Compound, Case, Method, Remark, ¹¹⁵In nuclear quadrupole coupling constant (C_Q) [MHz]
amorphous InGaZnO4 of low density (5.53 g/cm³), "In atom (bonded to 5 O at 2.07 to 2.19 Å), defect-free, quenched sample 3", LAK on r2SCAN geometries, "such values missed their lab check, which had only other elements; a learned potential made the glass", 194
amorphous indium gallium zinc oxide with an atomic ratio of In:Ga:Zn = 2:1:1, "In atom (bonded to 4 O; to 5 O without the defect; 2.79 Å from the defect) at an O vacancy (charge +2; the missing O was bonded to 3 In and 1 Zn; nearest metals Zn at 2.1 Å, In at 2.2 Å, In at 2.8 Å, In at 2.9 Å and Ga at 3.1 Å)", HSE06 on r2SCAN geometries, "such values missed their lab check, which had only other elements; a learned potential made the glass; includes a lasting rearrangement of the glass", 208
"indium gallium oxide (amorphous, 3 In per 1 Ga)", "In atom (bonded to 6 O; 3.64 Å from the defect) at an O vacancy (charge +2; the missing O was bonded to 3 In and 1 Ga; nearest metals Ga at 1.9 Å, In at 2.3 Å, In at 2.5 Å, In at 2.5 Å and In at 3.4 Å)", HSE06 on r2SCAN geometries, "such values missed their lab check, which had only other elements; a learned potential made the glass; includes a lasting rearrangement of the glass", 71